DFT results

[r2SCAN] Y3Ag2Al7 in No. 166, Si as a dilute alloying solute (remark: it replaces Al): dissolution enthalpy under solute-saturated conditions = 0.35 eV, volume change = -4.9 Å³ per solute atom
[RPA+ on r2SCAN's orbitals] β-Ga2O3, Cl_i migration, charge state -1 (remark: this method missed its lab check): migration barrier along [0 1 0] = 0.24 eV
[r2SCAN+rVV10] C9H11Cd2NO13 in No. 2, (010)-oriented surface, terminated by half a plane of H2O2 over H: energy of filled surface states above the top of the valence band = 0.55 eV, directionally averaged tensile surface stress = -0.1 N/m
[DD-RSH-CAM] NaNdTiO4 in P4/nmm, Co on Ti's site (remark: The perfect crystal gains by a distortion that a defect or a carrier set off in another calculation, so it is probably unstable at 0 K, and these numbers are for the undistorted form; 4f levels left out): (-1/+2) level relative to the valence band maximum = 1.36 eV, (-1/+2) level's depth below the conduction band minimum = 4.63 eV, (-2/-1) level relative to the valence band maximum = 4.17 eV, (-2/-1) level's depth below the conduction band minimum = 1.83 eV
[r2SCAN] cubic perovskite SrZrO3, (210)-oriented surface, terminated by SrO over ZrO2, from the bulk band edges: VBM depth below vacuum = 4.30 eV
[HSE06] ZnCr2SnO6 in No. 146, (01-15)-oriented surface, terminated by O over O and CrSn, from the bulk band edges: E_vac − E_CBM = 3.33 eV
[HSE06] In4(P2S6)3 in No. 14, (10-1)-oriented surface, terminated by S (out of In2P2S6) over PS3 (out of InP2S6), InPS3 (out of InP2S6), In2P2S5 (out of In2P2S6) and InP2S6, from the bulk band edges: VBM depth below vacuum = 7.04 eV
[r2SCAN+rVV10] HfSe3 in No. 63, (010)-oriented surface, terminated by 2 Se over Hf: E_surf = 0.15 J m-2
[r2SCAN] CePdAs in No. 194, (10-10)-oriented surface, terminated by half a plane of Ce over PdAs: work function = 1.76 eV
[r2SCAN with HSE06 band edges] Sc6WO12 in R-3, interstitial H: E_ZPL (hole capture, initial charge 0) = 3.68 eV, relaxation energy for hole capture in charge state 0 = 0.93 eV, average phonon energy ⟨ħω⟩ for hole trapping at a defect of charge 0 = 82 meV, lower bound on the HR factor for hole capture at charge 0 = 11.4, classical nonradiative hole-trapping barrier (defect charge 0 before capture) = 2.03 eV, luminescence band maximum for radiative capture of a hole by the defect with charge 0 = 2.75 eV
[r2SCAN with HSE06 band edges] SrAs2O6 in P-31m, Sr vacancy, in the growth that favours it most (remark: further charges may be stable): defect formation energy with E_F halfway between the VBM and CBM = 2.11 eV
[r2SCAN+rVV10 with HSE06 band edges] B3 MgTe, lithium substitutional on magnesium (Li_Mg), at the chemical potential limit most favorable to the defect (remark: further charges may be stable): E_form at the VBM (q = +1) = 1.10 eV, E_form at the VBM (q = 0) = 0.91 eV, E_form at the VBM (q = -1) = 1.81 eV
[r2SCAN] NiCu7 in Fm-3m, dilute Sn solute (remark: it replaces Cu; with a chemical potential of 0.0 eV for the replaced atom): solution energy relative to the elemental solute = 0.23 eV
[DD-RSH-CAM] Dy2OS2 in No. 14, interstitial oxygen (O_i) (remark: 4f levels left out): (0/+2) level relative to the valence band maximum = 0.83 eV, (0/+2) level's depth below the conduction band minimum = 3.13 eV, (-2/0) level relative to the valence band maximum = 2.07 eV, (-2/0) level's depth below the conduction band minimum = 1.88 eV
[r2SCAN+rVV10] Se2O5 in P21/c, self-trapped hole: self-trapping energy E_ST = 0.74 eV, E_t − E_v = 2.14 eV, structural distortion energy ΔE_dist = 1.40 eV
[r2SCAN] RuP2O7 in P-1, (010) surface, ending in PO over O and O, from the bulk band edges: VBM depth below vacuum = 7.25 eV
[r2SCAN] stannite Cu2HgSnSe4, (101)-oriented surface, terminated by half a plane of Hg over Se: E_surf = 0.38 J m-2
[HSE06 on a learned potential's paths] 3R-CuScO2, Cu_i migration, ion charge: 1, path: the easiest: migration barrier = 0.26 eV
[r2SCAN with HSE06 band edges] DyMoO4Cl in No. 12, oxygen antisite on the chlorine site (O_Cl): unpaired-spin count for q = +1 = 0.00, unpaired-spin count for q = 0 = 1, unpaired-spin count for q = -1 = 0.00
[r2SCAN with HSE06 band edges] Li4SrP2 in No. 166, interstitial phosphorus (P_i), at the chemical potential limit most favorable to the defect (remark: further charges may be stable): E_form at the VBM (q = +3) = 0.92 eV, E_form at the VBM (q = +2) = 1.16 eV, E_form at the VBM (q = +1) = 1.53 eV, E_form at the VBM (q = 0) = 1.81 eV, E_form at the VBM (q = -1) = 2.35 eV
[r2SCAN] SmMn2Si2 in I4/mmm, (101) surface, ending in Mn over Si: work function = 4.08 eV
[r2SCAN with HSE06 band edges] rhombohedral YOF in R-3m, C on O's site, in the growth that favours it most (remark: further charges may be stable): defect formation energy with E_F halfway between the VBM and CBM = 3.91 eV
[r2SCAN+rVV10 with HSE06 band edges] ordered Cd0.75Zn0.25Se in No. 215, vacancy on the cadmium sublattice (V_Cd), at the chemical potential limit most favorable to the defect (remark: further charges may be stable): defect formation energy with E_F halfway between the VBM and CBM = 1.67 eV
[r2SCAN] CeCr4Al8 in No. 139, (110)-oriented surface, terminated by half a plane of Cr over 2 Al: E_surf = 1.74 J m-2